Formula	Space group	Case	Theory	Remark	Result
clean (111) surface of copper	-	C atom (bonded to 3 H and O; C-O 1.40 Å) of intact adsorbed Al(OMe)3, at a coverage of 1.14/nm²	PBEsol ΔSCF on r2SCAN+rVV10 geometries	its lab check passed, but had no case like this	core-level C 1s binding energy (from the Fermi level, calibrated to one measured line) 285.63 eV
lone Co atom adsorbed on Ta(110) with both in-plane lattice constants expanded by 1.5%	-	-	r2SCAN+rVV10	functionals disagree on its spin	distance to the nearest Ta atom (at the easiest hop's saddle) 2.41 Å; height above the clean surface's outermost atom (at the easiest hop's saddle) 1.85 Å; Bader charge (at the easiest hop's saddle) -0.47 e; magnitude of its Hirshfeld spin moment (at the easiest hop's saddle) 1.85 μB
B1 MgO	-	Pb incorporated on the Mg sublattice (PbMg), charge +2, atom: O with 5 Mg at 2.12 to 2.17 Å and 1 Pb at 2.14 Å, 2.1 Å from the defect	HSE06 ΔSCF on r2SCAN geometries	such values missed their lab check	core-level O 1s binding-energy shift (relative to the perfect crystal) 1.49 eV
wurtzite Al0.86B0.14N(0001) sandwiched between short-circuited N-terminated MoN(0001) electrodes	-	film of 8 cation planes, ordered alloy, rarer cation arranged in zigzag chains, MoN in the NiAs structure strained in-plane to the film, abrupt interfaces and a single domain, plane 1 at the interface P points away from	r2SCAN+rVV10	not checked against measurements; the electrode is strained by up to 6.4%; an electrode reconstructed	density of states at the Fermi level in cation plane 1 0.0050 per eV per cation; density of states at the Fermi level in cation plane 2 0.011 per eV per cation; density of states at the Fermi level in cation plane 3 0.00082 per eV per cation; density of states at the Fermi level in cation plane 4 0.00010 per eV per cation; density of states at the Fermi level in cation plane 5 2.3e-05 per eV per cation; density of states at the Fermi level in cation plane 6 1.8e-05 per eV per cation
AlP (F-43m) with Cd replacing 1.56% of the Al atoms (3.8×10²⁰ cm⁻³)	-	neutral dopants in a periodic supercell, undoped r2SCAN lattice parameters, without SOC	LAK on r2SCAN geometries	not checked against measurements	computed band gap of the undoped host 2.399 eV
an N dangling bond (backed by two Al and one Ga) with S in place of the N near the interface of SiO2 on the polar faces of Al0.25Ga0.75N	-	1.0 Å into the Al0.25Ga0.75N from interface 2, the N face, (000-1), of Al0.25Ga0.75N against SiO2	HSE06	one site in one model; the defect moves or rebonds away from this site; this method missed its lab check	transition level above valence band of Al0.25Ga0.75N (+2/+1) 0.00 eV
bare (10-10) surface of GaN	-	ordered monolayer of the phosphonic acid C7H9O3P (R-PO(OH)2 → RPO3H* + H*, R = benzyl, H* on a surface anion), 2.43 molecules/nm², 2 per cell	optB88-vdW on rev-vdW-DF2 geometries	this kind of calculation missed its lab check; such changes were mostly too negative; protons moved, so the layer isn't quite the equation's product	change in work function on coating (the step in the vacuum level, with no band bending) 0.32 eV
alpha-Al2O3	-	C incorporated on the O sublattice adjacent to Y incorporated on the Al sublattice (CO–YAl), charge +3, spin 1/2, about C1 symmetry, nucleus: O with 1 C at 1.40 Å and 3 Al at 1.94 to 2.11 Å, 1.4 Å from the atom with the most spin	HSE06	-	principal ¹⁷O hyperfine value (smallest in size) 3.81 MHz; principal ¹⁷O hyperfine value (middle in size) 5.45 MHz; principal ¹⁷O hyperfine value (largest in size) -43.2 MHz; core-polarization part of the isotropic ¹⁷O hyperfine coupling 11.4 MHz
the reaction TiCl4* → TiCl3* + Cl* on Si-terminated C54-TiSi2(111) precovered with 3.7 N(CH3)2 per nm²	-	1.36 nm² cell	r2SCAN+rVV10//rev-vdW-DF2	the same calculation in rev-vdW-DF2 missed its lab check on clean surfaces' barriers; the surface itself rearranges; the layer rearranges into a higher form than its reference, and a lower one may exist; it binds differently on the clean surface	energy of the transition state less that on the clean surface, both relative to the gas 0.94 eV
monoclinic HfO2	-	Sn incorporated on the Hf sublattice adjacent to a Li interstitial (Sn_Hf–Li_i), charge 0, spin 1/2, about C1 symmetry, nucleus: O with 2 Hf at 2.03 to 2.12 Å, 1 Sn at 2.18 Å and 1 Li at 2.21 Å, 2.18 Å from the atom with the most spin	r2SCAN on HSE06 geometries	this charge is never the stable one; in a test radical the isotropic part was over 25% off the all-electron value	isotropic ¹⁷O hyperfine coupling a -90.1 MHz; axial ¹⁷O hyperfine coupling b (A∥ = a + 2b) -11.2 MHz
indium zinc oxide (amorphous, 2 In per 1 Zn)	-	Zn atom (bonded to 4 O at 1.95 to 2.05 Å), pristine structure from quench run 5	LAK on r2SCAN geometries	such values missed their lab check; a learned potential made the glass	quadrupole coupling C_Q of ⁶⁷Zn 13.1 MHz
ZrSiO4	I41/amd	Ba on Zr's site	r2SCAN	-	unpaired electrons (charge -1) 1; unpaired electrons (charge -2) 0.0
beta-Ga2O3	No. 12	As incorporated on the Ga sublattice (AsGa), charge +1, spin 1/2, on the Ga site with 4 O at a mean 1.84 Å, about Cs symmetry, nucleus: Ga with 6 O at 1.92 to 2.11 Å, 3.54 Å from the atom with the most spin, mean of 2 alike	r2SCAN on HSE06 geometries	this charge is never the stable one; the isotropic part lacks core polarization; in a test radical the isotropic part was over 25% off the all-electron value	isotropic ⁶⁹Ga hyperfine coupling a 64.9 MHz; axial ⁶⁹Ga hyperfine coupling b (A∥ = a + 2b) 2.22 MHz
indium gallium oxide (amorphous, 1 In per 5 Ga)	-	In atom (with a share of the trapped electrons; neighbours O at 2.13, 2.20, 2.29 and 2.32 Å; nearest metal Ga at 2.86 Å; 1.69 Å from the defect) at an O vacancy (charge 0; the missing O was bonded to 1 In and 2 Ga; nearest metals Ga at 1.4 Å, In at 1.7 Å, Ga at 2.6 Å, Ga at 3.5 Å and Ga at 3.5 Å)	r2SCAN ΔSCF	not checked against measurements; a learned potential made the glass; includes a lasting rearrangement of the glass	core-level In 3d binding-energy shift (relative to its element's mean in the defect-free film) -0.66 eV
reaction N2H4* → 2 NH2* on Ru(10-15) precovered with 1.2 dmbd per nm²	-	1.69 nm² cell, dmbd: 2,3-dimethylbutadiene	harmonic transition-state theory on r2SCAN+rVV10//rev-vdW-DF2	the same calculation in rev-vdW-DF2 missed its lab check on clean surfaces' barriers; any barrier to entering the layer is left out	log10 of the reaction probability per collision from the gas (300 °C, if the layer doesn't block it) 0.0
product complex of the gas-phase reaction Al(CH3CH(CH3)O)(CH3)2 + SiF(OSiH3)3 → Al(CH3CH(CH3)O)(CH3)F + Si(CH3)(OSiH3)3	-	singlet; second reactant: a molecular model of a fluoride; surface modeled: silica	ωB97M-V//ωB97X-D3(BJ)	not checked against measurements	enthalpy at 298 K relative to the separated reactants -157.0 kJ/mol
(111) face of bare rhodium	-	ordered monolayer of the thiol C2H6S (R-SH → RS* + ½ H2, R = ethyl), 4.6 molecules/nm², 2 per cell	BEEF-vdW on rev-vdW-DF2 geometries	this kind of calculation missed its lab check; such changes were mostly too negative	change in work function on coating -1.54 eV
TiN	No. 225	(100) cleavage through a layer of substitutional B on N sites, areal density of B 2.79 per nm² (1 every 4 planar primitive cells), neutral cell, cut across a 2.12 Å interlayer gap, mixed Ti/N termination on each face	PBEsol on rescaled r2SCAN geometries	not checked against measurements	change in the relaxed work of separation per B atom (its segregation energy from the crystal to the new surface, negative if it embrittles) 0.05 eV; relative change in the relaxed work of separation (from the pure crystal's) 0.7 %; relaxed work of separation (both faces together) 3.00 J/m²
a shorted capacitor of wurtzite Al0.67Sc0.33N (0001) between Pt(111) electrodes	-	8 cation planes thick, ordered alloy with zigzag chains of the rarer cation, fcc Pt strained to fit the film, abrupt single-domain model, with Ru in place of the metal of the electrode's first plane at its top interface, polarized toward the top interface	PBEsol with a finer k-mesh on r2SCAN+rVV10 geometries	the same calculation in HSE06 missed its lab check	electron barrier (interface that the polarization points away from) 1.51 eV; electron barrier (interface that the polarization points toward) 1.52 eV; hole barrier (interface that the polarization points away from) 1.29 eV; hole barrier (interface that the polarization points toward) 1.27 eV
β-Si3N4(0001) with 6.0 OH and 6.0 NH per nm²	-	C atom (in C11H24HfN3; bonded to H, 2 C and Hf; one of 5 alike) of reacted HfCp(NMe2)3 (turned into C11H24HfN3 (with H from the slab, on O)), coverage 0.67 per nm²	r2SCAN on r2SCAN+rVV10 geometries	the surface is metastable, as it has a lower form; other products may be lower	Bader charge of C (ground state) -0.12 e; Bader charge of C (with the core hole, counting its charge) -1.27 e; adsorbate's gain of Bader electrons with the core hole (which overstates the charge transfer) 0.08; range of the initial-state C 1s shifts over the like atoms (highest less lowest) 0.19 eV
a-In–Ga–Zn–O with cation ratio In:Ga:Zn = 2:3:1	-	In atom (with a share of the trapped electrons; neighbours O at 2.17, 2.21, 2.22, 2.23 and 2.30 Å; nearest metal Ga at 2.84 Å; 1.88 Å from the defect) at an O vacancy (charge 0; the missing O was bonded to 1 In and 2 Ga; nearest metals Ga at 1.5 Å, In at 1.9 Å, Ga at 2.4 Å, Ga at 3.3 Å and Ga at 3.7 Å)	HSE06 on r2SCAN geometries	such values missed their lab check, which had only other elements; a learned potential made the glass; the sign means little, as η is near 1	quadrupole coupling C_Q of ¹¹⁵In 100 MHz; field-gradient asymmetry η 0.97
γ-polytype InSe (R3m) where Zn occupies 6.25% of the In sites, dopant density 1.1 × 10²¹ cm⁻³	-	bulk vdW solid, neutral dopant array, site coordinated by 3 Se plus 1 In in the lower half of the layer (z), undoped-host lattice parameters from r2SCAN+rVV10, site point group 3m, SOC off	r2SCAN on r2SCAN+rVV10 geometries	the same calculation in HSE06 missed its lab check; another form is close in energy, and other methods may prefer it	rise of the absorption edge (undoped host with as many holes in rigid bands) 0.889 eV; optical effective mass (undoped host with as many holes in rigid bands) 0.668 m_e; unscreened plasma energy (undoped host with as many holes in rigid bands) 1.48 eV
I-for-H exchanged 4H-SiC(000-1) (12.2 per nm²) starting from one H on every top C	-	cell area 0.98 nm²	r2SCAN+rVV10	a rebuilt layer, which a real surface needn't reach; on the hexagonally stacked one of this polytype's two terraces; this method missed its lab check on level shifts	highest occupied level of the slab's upper half (relative to vacuum) -5.25 eV; lowest unoccupied level of the slab's upper half (relative to vacuum) -3.94 eV
reaction 2 [AlH(CH3)2]2(g) + 1/4 [CuCl]4(g) → CuAl(s) + 2 Al(CH3)3(g) + Al(CH3)2Cl(g) + 2 H2(g)	-	-	optB88-vdW//rev-vdW-DF2	this method missed its lab check, putting depositions too far uphill	electronic reaction energy -0.25 eV; reaction free energy with each gas at 1 bar (200 °C) -2.22 eV; reaction free energy with each gas at 1 bar (300 °C) -2.59 eV; reaction free energy with each gas at 1 bar (400 °C) -2.97 eV